Calculated properties

ZrNb2 (I4/mmm), (001) surface | DFT (r2SCAN) | adsorption energy of F by r2SCAN -2.525 eV
(101) tetragonal NbSr2O4 surface (I4/mmm) | DFT (r2SCAN) | adsorption energy of F by r2SCAN -3.401 eV
(010) orthorhombic TiHf3N2 surface (Amm2), slab: large | DFT (r2SCAN) | adsorption energy of F by r2SCAN -3.673 eV
skutterudite CoAs3 (Im-3), (100) surface | DFT (r2SCAN) | adsorption energy of F by r2SCAN -0.112 eV
tetragonal Hf3Si2 (P4/mbm) | DFT (r2SCAN) | adsorption energy of F by r2SCAN -2.923 eV
(001) tetragonal Hf8N5 surface (P-4m2) | DFT (r2SCAN) | adsorption energy of F by r2SCAN -2.333 eV
Ta4C3 (R3m) | DFT (r2SCAN) (remark: −1.94 eV on another face) | adsorption energy of F by r2SCAN -2.37 eV
(112) orthorhombic Al2MnPu surface (Cmcm) | DFT (r2SCAN) | adsorption energy of F by r2SCAN -1.942 eV